Calculations on ordered Hf0.5Ti0.5Te2 in P2/m (under 1.5 GPa pressure) with LDA yield an electronic density of states near the Fermi level (within about 0.2 eV) of 0.402 states/eV per atom.

Calculations on Rb4CdP2 in R-3m with r2SCAN yield a theoretical E_g of 0.96 eV.

Calculations on beta-Ga2O3 in C2/m with r2SCAN yield a minimum pair distance r_min around Ga sites of 1.840 Å.

With PET-OMat-S (machine-learned potential), we obtain for Sc3Pd2Cu in P4/mmm (remark: without LO-TO splitting) a top zone-centre optical mode of 231 1/cm.

Calculations on Ni5Ge in Cmmm with r2SCAN yield an electronic density of states near the Fermi level (within about 0.2 eV) of 0.840 states/eV per atom, a spin polarisation in the vicinity of the Fermi level of -54.91 % and a maximum local spin moment of 0.488 Bohr magnetons.

With PBEsol, we obtain for PbCl3 in Fm-3m an atomic volume of 37.9 Å³ per atom.

Calculations on CuHfSn in P6_3mc with WC yield an electronic density of states near the Fermi level (within about 0.2 eV) of 0.359 states/eV per atom.

Calculations on Pt2Cu3 in R-3m with optB88-vdW yield an electronic density of states near the Fermi level (within about 0.2 eV) of 0.363 states/eV per atom.

With PBEsol, we obtain for Sc2Pt3Zn in P-3m1 a min. optical phonon freq. at Γ (imag. as negative) of 52.19 1/cm.

Calculations on Mg2Y3Hf in P4/mmm with PBEsol yield a formation energy from the elements of -0.01 eV/atom.

With PBEsol, we obtain for BeCdZn2Se4 in R3m a formation energy from the elements of -0.62 eV/atom.

With PBEsol, we obtain for La2Zn4AlGa3 in C222 an atomic volume of 19.0 Å³ per atom.

With PBEsol, we obtain for Al2B2P3As in P3m1 a Debye temperature (elastic) of 545.3 K.

Calculations on O1-nickel dioxide in P-3m1 with HSE06+D3 yield an atomic volume of 10.1 Å³ per atom.

With PBEsol, we obtain for Zr2PtSi2 in Immm an electronic density of states near the Fermi level (within about 0.2 eV) of 0.554 states/eV per atom, an arithmetic mean of the Voigt and Reuss shear moduli of 104.4 GPa, a VRH Young's modulus of 261.9 GPa, a direction-averaged Drude plasma frequency of 4.118 eV, a ⟨ρλ⟩ (orientational average) of 13.61 10⁻¹⁶ Ω m² and a Poisson's ratio (Voigt–Reuss–Hill average) of 0.254.

With HSE06, we obtain for ZrRuCoAl in F-43m a Poisson's ratio (Voigt–Reuss–Hill average) of 0.239, an aggregate compressional wave velocity V_P of 6.762 km s⁻¹, an isotropic aggregate V_S of 3.961 km s⁻¹ and a Debye temperature (elastic) of 537.5 K.

Calculations on TaRuCoCu in F-43m with r2SCAN yield an atomic volume of 13.3 Å³ per atom.

Calculations on In3Ga2As5 in R3m (+3% biaxial strain in the (0001) plane, other dimensions held) with SevenNet-l3i5 (machine-learned potential) yield a min. optical phonon freq. at Γ (imag. as negative) of 35.38 1/cm.

Calculations on Ba2Au4ZnGaIn2 in C222 (+1% isotropic strain within the (001) plane) with HSE12s yield a theoretical E_g of 0.00 eV.

Calculations on CaYCuSe3 in Cmcm with optPBE-vdW yield a hole effective mass (harmonic mean over directions) of 0.580 m₀.

Calculations on Hg2C2P3N in P2_1 with r2SCAN+rVV10 yield an electron effective mass m* of 0.45 m₀.

Calculations on CdN6 in C2 with PBEsol (remark: without LO-TO splitting) yield a top zone-centre optical mode of 2173 1/cm.

Calculations on AgNa2LaI6 in R3 with AM05 (remark: doubtful) yield a hole effective mass (harmonic mean over directions) of 1.564 m₀.

Calculations on YC2 in P6/mmm with WC yield an electronic density of states near the Fermi level (within about 0.2 eV) of 0.399 states/eV per atom and a mean Fermi speed of 6.455 10⁵ m/s.

Calculations on CaLaZn in I4mm with rMS-RPBEl yield a formation energy from the elements of -0.15 eV/atom.

With PBEsol, we obtain for tetragonal SiS2 in I-42d a C44 of 32.63 GPa, a Poisson's ratio (Voigt–Reuss–Hill average) of 0.211, an aggregate compressional wave velocity V_P of 4.739 km s⁻¹, an isotropic aggregate V_S of 2.870 km s⁻¹ and a Debye temperature (elastic) of 338.8 K.

With vdW-DF2, we obtain for Pb4Ge3Sn in P3m1 an electronic density of states near the Fermi level (within about 0.2 eV) of 0.416 states/eV per atom.

With r2SCAN, we obtain for YScAs2O8 in I-4m2 a formation energy from the elements of -2.54 eV/atom.

With HISS, we obtain for LaAgO in P4/nmm (remark: without LO-TO splitting) a top zone-centre optical mode of 453 1/cm.

With EAM (force field), we obtain for NiCu3 in Pmmm a total energy with respect to the I4/mmm structure of 6.50 meV per atom.

With r2SCAN, we obtain for B2 RhZn (at the lattice parameters of RhAl) a mean nearest-neighbour distance of 2.579 Å and an average distance from the Zn site to its 8 nearest neighbors of 2.579 Å.

Calculations on Au3As in Pm-3m with PBEsol yield a theoretical E_g of 0.33 eV.